First-principles data

1. Rb2NaNp3O12 (R-3m): r2SCAN shifted to the HSE06 gap ordinary-ray index of refraction at a wavelength of 589 nm 2.27, real part of the refractive index for E ∥ c at 589 nm 2.00
2. chalcopyrite silver indium selenide: r2SCAN+rVV10 shifted to the HSE06 gap ordinary-ray index of refraction at a wavelength of 589 nm 2.93, real part of the refractive index for E ∥ c at 589 nm 2.82; vs measured: refractive index = 2.8265 (at 1050 nm, in the basal plane), refractive index = 2.6274 (at 10000 nm, along c)
3. C12H16ClN5O2S (P-1, triclinic): r2SCAN+rVV10 shifted to the HSE06 gap refractive index at 589 nm for light polarized at 32° to b 1.57, principal refractive index at 589 nm (37° from a) 1.86, 589 nm refractive index for polarization 16° off the c-axis 2.11
4. Fr2KMnF6 (I4/mmm): r2SCAN+U shifted to the HSE06 gap ordinary-ray index of refraction at a wavelength of 589 nm 1.57, real part of the refractive index for E ∥ c at 589 nm 1.53
5. SiNF (Pmn21): r2SCAN+rVV10 shifted to the HSE06 gap RI at 589 nm (along a) 1.74, b-axis refractive index at 589 nm 1.61, real part of the refractive index for E ∥ c at 589 nm 1.72
6. C14H9ClN2O2 (P21): r2SCAN+rVV10 shifted to the HSE06 gap 589 nm refractive index for polarization 16° off the c-axis 1.87, b-axis refractive index at 589 nm 1.95, principal refractive index at 589 nm (23° from a) 1.99
7. Sc7BCl12 (R3, rhombohedral): r2SCAN shifted to the HSE06 gap ordinary-ray index of refraction at a wavelength of 589 nm 2.86, real part of the refractive index for E ∥ c at 589 nm 1.82
8. BaZr(PO4)2 (P-3, trigonal): r2SCAN shifted to the HSE06 gap ordinary-ray index of refraction at a wavelength of 589 nm 1.70, real part of the refractive index for E ∥ c at 589 nm 1.73
9. weberite-type La3TaO7 (Cmcm): r2SCAN shifted to the HSE06 gap RI at 589 nm (along a) 2.08, b-axis refractive index at 589 nm 2.08, real part of the refractive index for E ∥ c at 589 nm 2.05
10. SnS2 (R-3m): r2SCAN+rVV10 shifted to the HSE06 gap ordinary-ray index of refraction at a wavelength of 589 nm 2.87, real part of the refractive index for E ∥ c at 589 nm 2.77; vs measured: SnS2 (P-3m1): refractive index = 2.85 (in the basal plane), refractive index = 2.16 (along c)
11. HoAuO3 (holmium gold oxide) (P21/m, monoclinic): r2SCAN shifted to the HSE06 gap principal refractive index at 589 nm (16° from a) 2.18, b-axis refractive index at 589 nm 2.53, 589 nm refractive index for polarization 17° off the c-axis 2.57
12. Na9GdSi4S12 (C2, monoclinic): r2SCAN shifted to the HSE06 gap RI (589 nm, ⊥ bc plane) 2.02, real part of the refractive index for E ∥ c at 589 nm 2.11, b-axis refractive index at 589 nm 2.11
13. CsKPbBr4 (cesium potassium lead bromide) (I4mm, tetragonal): r2SCAN shifted to the HSE06 gap with spin–orbit coupling ordinary-ray index of refraction at a wavelength of 589 nm 2.23, real part of the refractive index for E ∥ c at 589 nm 1.97
14. Li2HgRhF8 (lithium mercury rhodium fluoride) (Cmmm, orthorhombic): r2SCAN shifted to the HSE06 gap RI at 589 nm (along a) 1.57, b-axis refractive index at 589 nm 1.95, real part of the refractive index for E ∥ c at 589 nm 1.64
15. CeEuAgTe3 (Cmcm): r2SCAN+rVV10 shifted to the HSE06 gap RI at 589 nm (along a) 2.79, b-axis refractive index at 589 nm 2.75, real part of the refractive index for E ∥ c at 589 nm 2.78
16. C5H5N5O5 (C2/c, monoclinic): r2SCAN+rVV10 shifted to the HSE06 gap principal refractive index at 589 nm (35° from a) 1.53, b-axis refractive index at 589 nm 2.43, 589 nm refractive index for polarization 55° off the c-axis 2.75
17. Tc3Se4Cl (P-1, triclinic): r2SCAN+rVV10 shifted to the HSE06 gap 589 nm refractive index for polarization 12° off the c-axis 3.84, refractive index at 589 nm for light polarized at 24° to b 4.22, principal refractive index at 589 nm (axis close to the bc-plane normal) 4.39
18. C3H8CuN2O4 (P21/c, monoclinic): r2SCAN+rVV10 shifted to the HSE06 gap principal refractive index at 589 nm (47° from a) 1.64, b-axis refractive index at 589 nm 1.66, 589 nm refractive index for polarization 32° off the c-axis 1.77
19. BiSbO3 (Pnnm, orthorhombic): r2SCAN shifted to the HSE06 gap with spin–orbit coupling RI at 589 nm (along a) 2.30, b-axis refractive index at 589 nm 2.30, real part of the refractive index for E ∥ c at 589 nm 2.53
20. WP5O15 (P21/m, monoclinic): r2SCAN+U+rVV10 shifted to the HSE06 gap principal refractive index at 589 nm (26° from a) 1.67, b-axis refractive index at 589 nm 1.67, 589 nm refractive index for polarization 12° off the c-axis 1.85
21. PdP2O6 (C2/c, monoclinic): r2SCAN shifted to the HSE06 gap 589 nm refractive index for polarization 30° off the c-axis 1.62, b-axis refractive index at 589 nm 1.75, principal refractive index at 589 nm (36° from a) 1.77
22. CaMgMo2O8 (calcium magnesium molybdenum oxide) (I-4m2, tetragonal): r2SCAN shifted to the HSE06 gap ordinary-ray index of refraction at a wavelength of 589 nm 1.98, real part of the refractive index for E ∥ c at 589 nm 2.08
23. Rb3YSc2Te6 (rubidium yttrium scandium telluride) (C2/m, monoclinic): r2SCAN+rVV10 shifted to the HSE06 gap n(589 nm, E ⊥ ab) 2.64, b-axis refractive index at 589 nm 3.04, RI at 589 nm (along a) 3.04
24. K2SnI2Cl2 (C2/m, monoclinic): r2SCAN+rVV10 shifted to the HSE06 gap principal refractive index at 589 nm (axis close to the bc-plane normal) 1.92, 589 nm refractive index for polarization 9° off the c-axis 2.22, b-axis refractive index at 589 nm 2.23
25. samarium hydroxide sulfate (P21/c, monoclinic): r2SCAN shifted to the HSE06 gap 589 nm refractive index for polarization 23° off the c-axis 1.73, principal refractive index at 589 nm (44° from a) 1.75, b-axis refractive index at 589 nm 1.75
26. Co2Fe3P6TeO24 (P1): r2SCAN+U shifted to the HSE06 gap 589 nm refractive index for polarization 32° off the c-axis 1.93, principal refractive index at 589 nm (58° from a) 1.99, 589 nm refractive index for polarization 58° off the c-axis 2.00
27. SrIr2As2 (strontium iridium arsenide) (P3221, trigonal): r2SCAN shifted to the HSE06 gap ordinary-ray index of refraction at a wavelength of 589 nm 4.66, real part of the refractive index for E ∥ c at 589 nm 3.35
28. dysprosium oxytelluride (I4/mmm, tetragonal): r2SCAN shifted to the HSE06 gap ordinary-ray index of refraction at a wavelength of 589 nm 2.80, real part of the refractive index for E ∥ c at 589 nm 2.45
29. LiInCl4 (lithium indium chloride) (C2/m, monoclinic): r2SCAN+rVV10 shifted to the HSE06 gap principal refractive index at 589 nm (6° from a) 1.81, b-axis refractive index at 589 nm 1.83, refractive index at 589 nm for light polarized nearly perpendicular to the ab plane 1.86
30. HfSeS (C2/m, monoclinic): r2SCAN+rVV10 shifted to the HSE06 gap RI (589 nm, ⊥ bc plane) 2.87, b-axis refractive index at 589 nm 3.68, real part of the refractive index for E ∥ c at 589 nm 3.71
31. CsCl4F (C2/m): r2SCAN+rVV10 shifted to the HSE06 gap b-axis refractive index at 589 nm 1.47, 589 nm refractive index for polarization 37° off the c-axis 1.48, principal refractive index at 589 nm (42° from a) 2.32
32. Li2PbPaCl8 (lithium lead protactinium chloride) (P-1, triclinic): r2SCAN+rVV10 shifted to the HSE06 gap refractive index at 589 nm for light polarized at 32° to b 1.72, principal refractive index at 589 nm (48° from a) 1.79, 589 nm refractive index for polarization 37° off the c-axis 1.80